## Fe₄Al₃ (I4/mmm)
r2SCAN results
density: 5.67 g/cm³
energy above competing phases: 38 meV/atom
cohesive energy: 4.40 eV/atom
states at Fermi level: 0.33 per eV per atom

## fct CoPt
r2SCAN results
density: 15.79 g/cm³
energy above competing phases: 3 meV/atom
cohesive energy: 5.34 eV/atom
states at Fermi level: 0.70 per eV per atom
observed: CoPt (phase not stated): density 15.7 g/cm³ (X-ray density)

## corundum-type Mg₄Ta₂O₉
r2SCAN results
density: 6.20 g/cm³
energy above competing phases: -24 meV/atom
cohesive energy: 6.32 eV/atom

## Pt₂GeO₆ (Pnnm)
r2SCAN results
density: 9.75 g/cm³
cohesive energy: 4.56 eV/atom

## Sr₃Fe₃TaSi₂O₁₄ (P321)
r2SCAN+U results
density: 4.79 g/cm³
energy above competing phases: 10 meV/atom

## UHfZr2C4 (R3m)
r2SCAN results
density: 9.90 g/cm³
energy above competing phases: 14 meV/atom
cohesive energy: 7.54 eV/atom
states at Fermi level: 0.38 per eV per atom

## Hf₂Te (C2/m)
r2SCAN results
density: 11.15 g/cm³
energy above competing phases: 18 meV/atom
cohesive energy: 5.56 eV/atom
states at Fermi level: 0.59 per eV per atom

## RbIn (P4/nmm)
r2SCAN+rVV10 results
density: 3.67 g/cm³
energy above competing phases: 174 meV/atom
cohesive energy: 1.78 eV/atom

## Fe3Sn4 (C2/m)
r2SCAN results
density: 8.00 g/cm³
energy above competing phases: 117 meV/atom
cohesive energy: 3.75 eV/atom
states at Fermi level: 0.48 per eV per atom

## Ca(O₂)₂ (calcium superoxide) (I4/mcm)
r2SCAN+U+rVV10 results
density: 2.86 g/cm³

## Rb₃Li₂Sn₉ (Immm)
r2SCAN results
density: 5.21 g/cm³
energy above competing phases: 46 meV/atom
cohesive energy: 2.71 eV/atom
states at Fermi level: 0.32 per eV per atom

## BaNdGaO₄ (I4mm)
r2SCAN results
density: 7.11 g/cm³
energy above competing phases: 91 meV/atom

## Cu2InAlS4 (I-4)
r2SCAN results
density: 4.18 g/cm³
energy above competing phases: 5 meV/atom
cohesive energy: 3.99 eV/atom

## Ca₂ZnSi₃ (Fmmm)
r2SCAN results
density: 3.08 g/cm³
energy above competing phases: -1 meV/atom
cohesive energy: 3.77 eV/atom
states at Fermi level: 0.34 per eV per atom

## Ta₂Mo₂O₁₁ (R-3m)
r2SCAN+D4 results
density: 5.23 g/cm³
energy above competing phases: 1 meV/atom

## KAg₂SbSe₄ (Ama2)
r2SCAN+rVV10 results
density: 5.08 g/cm³
energy above competing phases: 97 meV/atom
cohesive energy: 2.97 eV/atom

## cubic Co₂NbSn
r2SCAN results
density: 9.36 g/cm³
energy above competing phases: 95 meV/atom
cohesive energy: 4.92 eV/atom
states at Fermi level: 0.35 per eV per atom
observed: density 9.43 g/cm³ (AlCu2Mn type, X-ray density)

## InAs (indium arsenide) (P4₂/mnm)
r2SCAN+rVV10 results
density: 5.31 g/cm³
energy above competing phases: 78 meV/atom
cohesive energy: 3.14 eV/atom
observed: InAs (F-43m): density 5.66 g/cm³ (given as specific gravity), cohesive energy 145 kcal/mol (four-coordinate structure)

## LiScSeS (R3m)
r2SCAN results
density: 3.18 g/cm³
cohesive energy: 4.65 eV/atom

## Cd₆GeO₈ (Fm-3m)
r2SCAN results
density: 7.31 g/cm³
energy above competing phases: 22 meV/atom
cohesive energy: 3.58 eV/atom

## Hf₃SiO₈ (I-42m)
r2SCAN+rVV10 results
density: 9.13 g/cm³
energy above competing phases: 49 meV/atom
cohesive energy: 7.61 eV/atom

## monoclinic iron germanide
r2SCAN results
density: 7.52 g/cm³
energy above competing phases: 79 meV/atom
cohesive energy: 4.24 eV/atom
states at Fermi level: 0.45 per eV per atom

## Mo₂TeSe₃ (P3m1)
r2SCAN+rVV10 results
density: 7.06 g/cm³
energy above competing phases: 21 meV/atom
cohesive energy: 4.39 eV/atom

## As₂Te₃ (arsenic telluride) (Pnma)
r2SCAN+rVV10 results
density: 5.46 g/cm³
energy above competing phases: 49 meV/atom
cohesive energy: 2.68 eV/atom
observed: As2Te3 (C2/m): cohesive energy 2.64 eV per atom (heats of formation); As2Te3 (monoclinic, C2/m): density 6.25 g/cm³

## SrRh₂P₂ (I4/mmm)
PBEsol results
density: 6.62 g/cm³
energy above competing phases: 40 meV/atom
states at Fermi level: 0.54 per eV per atom

## Sr₂AgIn₃ (P3m1)
r2SCAN results
density: 5.90 g/cm³
energy above competing phases: 53 meV/atom
cohesive energy: 2.76 eV/atom
states at Fermi level: 0.54 per eV per atom

## Ti₄ZnIn₃ (P4/mmm)
r2SCAN results
density: 6.78 g/cm³
energy above competing phases: 6 meV/atom
cohesive energy: 3.69 eV/atom
states at Fermi level: 0.36 per eV per atom

## SrNbO3 (Pnma)
r2SCAN+rVV10 results
density: 5.85 g/cm³
energy above competing phases: -7 meV/atom
cohesive energy: 6.61 eV/atom
states at Fermi level: 0.26 per eV per atom

## CsAsCl4 (P21)
r2SCAN+rVV10 results
density: 3.07 g/cm³
energy above competing phases: 58 meV/atom
cohesive energy: 2.89 eV/atom

## Ca₃WO₆ (tricalcium tungstate) (P2₁/c)
r2SCAN results
density: 5.18 g/cm³
energy above competing phases: 8 meV/atom
cohesive energy: 6.19 eV/atom

## Ra2MnTiO5 (Ima2)
r2SCAN+U results
density: 7.45 g/cm³
energy above competing phases: 73 meV/atom

## Bi3In5O12 (Ia-3d)
r2SCAN results
density: 7.97 g/cm³
energy above competing phases: 118 meV/atom
cohesive energy: 4.17 eV/atom